compound  symmetry  functional  mean hole effective mass mh* [m_e]
cristobalite-type boron arsenate  -  r²SCAN+rVV10, averaged at 300 K  3.04
Zn3SeS2  Cc, monoclinic  r²SCAN, averaged at 300 K, over all directions  0.76
tetragonal barium tungstate  -  r²SCAN+rVV10, averaged at 300 K  4.29
Li2GeO3 (lithium metagermanate)  Cmc2_1, orthorhombic  r²SCAN, averaged at 300 K, over all directions  3.83
magnesium mercury zinc sulfide (Mg2HgZnS4)  I-42m, tetragonal  r²SCAN, averaged at 300 K, over all directions  1.08
Ca3MoO6  R-3  r²SCAN+rVV10, without spin-orbit coupling, averaged at 300 K, over all directions  5.15
MgScAlO4  R3m  r²SCAN+rVV10, averaged at 300 K  2.66
Mg2SrBa3Si4O14  Cm, monoclinic  r²SCAN+rVV10, without spin-orbit coupling, averaged at 300 K, over all directions  7.78
Ba5Sb2O2  C2/m  r²SCAN, averaged at 300 K, over all directions  2.12